Compound, Symmetry, System, Theory, Result
monoclinic CoCuAl, "P2_1/m, monoclinic", -, PBEsol+SOC, "near-Fermi-level density of states (DOS, window half-width ≈ 0.2 eV) 0.843 states/eV per atom; maximum local spin moment 1.367 Bohr magnetons; maximum on-site orbital magnetic moment (absolute value) 0.086 Bohr magnetons"
tetragonal HfVGa, "P4/nmm, tetragonal", "(100) surface, 7.4-Å-thick slab", PBEsol, "near-Fermi-level density of states (DOS, window half-width ≈ 0.2 eV) 1.103 states/eV per atom"
tetragonal Fe4CoSi, "P4/mmm, tetragonal", "(101) surface, 10.6-Å-thick slab", HSE06, "near-Fermi-level density of states (DOS, window half-width ≈ 0.2 eV) 0.261 states/eV per atom; spin polarization around the Fermi energy -16.24 %; maximum local spin moment 3.256 Bohr magnetons"
BaZn, -, "(110) film, about 11 Å thick, with Ca for the outermost Ba", PBEsol, "near-Fermi-level density of states (DOS, window half-width ≈ 0.2 eV) 0.727 states/eV per atom"
Cr2Pd2C, R-3m, "(10-11) surface, 4.8 Å film", HSEsol, "near-Fermi-level density of states (DOS, window half-width ≈ 0.2 eV) 0.336 states/eV per atom; spin polarization around the Fermi energy 68.07 %; maximum local spin moment 3.084 Bohr magnetons"
monoclinic MgHf2S4, "C2/m, monoclinic", "(001) surface, 5.5-Å-thick slab", mBEEF, "near-Fermi-level density of states (DOS, window half-width ≈ 0.2 eV) 0.654 states/eV per atom"
rhombohedral Ir4Ni, "R-3m, rhombohedral", "(10-11) surface, 4.6-Å-thick slab", vdW-DF, "near-Fermi-level density of states (DOS, window half-width ≈ 0.2 eV) 1.768 states/eV per atom"
orthorhombic La2NiSn4, "Amm2, orthorhombic", "(010) surface, 11.3-Å-thick slab", PBEsol, "near-Fermi-level density of states (DOS, window half-width ≈ 0.2 eV) 0.825 states/eV per atom"
tetragonal Cu5Al2Si, "I4/mmm, tetragonal", -, optB86b-vdW, "near-Fermi-level density of states (DOS, window half-width ≈ 0.2 eV) 0.278 states/eV per atom"
tetragonal MnFeAl, "P4/nmm, tetragonal", "(100) surface, 7.0-Å-thick slab", PBEsol, "near-Fermi-level density of states (DOS, window half-width ≈ 0.2 eV) 0.848 states/eV per atom; spin polarization around the Fermi energy 2.03 %; maximum local spin moment 3.179 Bohr magnetons"
Nb5WMn4, P4/mmm, "(110) surface, 4.3 Å film", r²SCAN+rVV10, "near-Fermi-level density of states (DOS, window half-width ≈ 0.2 eV) 1.155 states/eV per atom"
orthorhombic Y2Cu2Ga, "Cmmm, orthorhombic", "(110) surface, 11.6-Å-thick slab", PBEsol, "near-Fermi-level density of states (DOS, window half-width ≈ 0.2 eV) 0.712 states/eV per atom"
monoclinic Pd2NiAu3Sn6, "C2/m, monoclinic", "(110) surface, 4.0-Å-thick slab", SOGGA, "near-Fermi-level density of states (DOS, window half-width ≈ 0.2 eV) 0.483 states/eV per atom"
orthorhombic RhGeO4, "Cmmm, orthorhombic", "(100) surface, 12.6-Å-thick slab", r2SCAN, "near-Fermi-level density of states (DOS, window half-width ≈ 0.2 eV) 0.524 states/eV per atom"
MgPt8, I4/mmm, -, PBEsol, "near-Fermi-level density of states (DOS, window half-width ≈ 0.2 eV) 0.943 states/eV per atom; Voigt–Reuss–Hill shear modulus 94.43 GPa; E_Hill 252.1 GPa; C11 397.2 GPa; C12 156.3 GPa; C13 209.5 GPa"
hexagonal Hf6AgSb2, "P-62m, hexagonal", "(10-10) surface, 20.0-Å-thick slab", r2SCAN, "near-Fermi-level density of states (DOS, window half-width ≈ 0.2 eV) 0.749 states/eV per atom"